Simulation summary

NiCaO3 (I4/mcm, #140) by hybrid DFT (HSE06) (remark: doubtful: it includes the strain energy of another functional's geometry) -> formation energy from the elements -1.6 eV per atom
ordered SrNiSn0.5Ge1.5 (Cm, #8) by SevenNet-0 (machine-learned potential) -> Voigt–Reuss–Hill shear modulus 18.22 GPa, modulus of elasticity (Hill average) 49.98 GPa, maximum phonon frequency at Γ (simulation cell) 225.1 cm-1, νH 0.372, speed of sound (longitudinal, polycrystalline) 3.822 km s⁻¹, isotropic aggregate VS 1.728 km s⁻¹
Sn4CuAu2Co (P3m1, #156), neutral missing tin atom (VSn) (next to 3 Au and 3 Cu), 32-atom cell by hybrid DFT (HSE06) -> density of electronic states g(E) within roughly 0.4 eV on either side of the Fermi level 0.405 states/eV per atom
NaAg3Al2B2S8 (C2) by hybrid DFT (HSE06) -> strong-absorption onset (α = 10 μm⁻¹) 4.174 eV, R at 589 nm 18.53 %, n at 589 nm 2.511, extinction coefficient k at 589 nm 0.000, n at 193 nm 2.714, extinction coefficient k at 193 nm 1.686
La3RhSe2, (001) film, about 9 Å thick (on the ordered crystal's own axes), with S for the outermost Se by BLYP -> density of electronic states g(E) within roughly 0.2 eV on either side of the Fermi level 1.182 states/eV per atom
NbHf2Ge (P4/mmm, #123) by MACE-MPA-0 (machine-learned potential) -> B0 148 GPa
In2Ga2S3Se3 (R3) by DFT (PBEsol) -> B0 73 GPa
Al2IrSc (Cmcm, #63), (001) facet, 14.0 Å film by r2SCAN+SOC -> work function 4.1 eV
Ba4Co3NiGa8 (Cm) by DFT (r2SCAN) -> density 6.411 g cm⁻³, mean distance to the closest neighbouring atom 2.629 Å, lattice parameter along the a axis 8.180 Å, length of lattice vector b 14.12 Å, unit cell dimension c 6.359 Å, conventional unit-cell parameter β 108.8 °
Ga4InAlSeS5 (Cm, #8) by r2SCAN+D3(BJ) -> formation energy from the elements -0.8 eV per atom
SnGe4Si9 (R3m, #160), neutral missing silicon atom (VSi) (site 5 of 9), 42-atom cell by OFR2 -> density of electronic states g(E) within roughly 0.4 eV on either side of the Fermi level 0.144 states/eV per atom
Ni4Co3Fe3 (P3m1, #156) by MS0 (remark: doubtful: it includes the strain energy of another functional's geometry) -> formation energy from the elements 0.0 eV per atom
ordered Cd0.25Zn0.75S0.5Se0.5 (Cm, #8), (010) facet, 9.9 Å film by DFT (r2SCAN) -> IP 6.1 eV
Co2AuSn (Pmmm), under +1% of biaxial strain in the (100) plane ({110} on the underlying tetragonal axes) by DFT (PBEsol) -> density of electronic states g(E) within roughly 0.4 eV on either side of the Fermi level 1.058 states/eV per atom, spin polarization ratio near the Fermi energy -46.53 %, largest single-site spin moment (m_max) 0.673 Bohr magnetons
CaSr2NAs (Imma, #74) by optPBE-vdW -> theoretical largest spacing between adjacent energy levels near the Fermi level 0.369 eV, theoretical energy gap between occupied and unoccupied states 0.369 eV
Hg4BeS2Se3 (Imm2, #44) by DFT (r2SCAN) -> average volume per atom 25 Å^3/atom
Ga3TeSeS (Cm, #8), two-dimensional (2D) nanosheet, 2 layers by r2SCAN+D3(BJ) (remark: doubtful) -> electron affinity 3.5 eV
Al5Ti4 (I4/mmm, #139), (110) facet, 6.1 Å film by HISS -> density of electronic states g(E) within roughly 0.2 eV on either side of the Fermi level 0.853 states/eV per atom
ZnHf2C (P63/mmc, #194), silicon incorporated on the carbon sublattice (SiC), 1 in 8 by vdW-DF-cx -> density of electronic states g(E) within roughly 0.4 eV on either side of the Fermi level 0.619 states/eV per atom
In3RhMg2 (Pmma, #51) by DFT (r2SCAN) -> lattice parameter along the a axis 9.077 Å, length of lattice vector b 3.657 Å, unit cell dimension c 7.508 Å
BiLaTe (Pnma, #62), (100) facet, 8.0 Å film by PET-OMAD-S (machine-learned potential) -> γ_surf 0.8 J/m2
ordered PtS0.25SeTe0.75 (P1, #1), phosphorus incorporated on the selenium sublattice (PSe) (site 4 of 4), 1 in 8 by hybrid DFT (HSE06) (remark: doubtful: it includes the strain energy of another functional's geometry) -> ΔE_sub 0.3 eV
AgZrHf (P4/nmm, #129) by MACE-MPA-0 (machine-learned potential) (remark: doubtful: it relaxed to a cell whose proportions differ from the given one's by over 8%) -> lowest optical phonon frequency at Γ (imaginary shown as negative) 67.49 cm-1
SnLaSe (I4/mmm, #139), (100) facet, 6.3 Å film by DFT-LDA -> density of electronic states g(E) within roughly 0.2 eV on either side of the Fermi level 0.586 states/eV per atom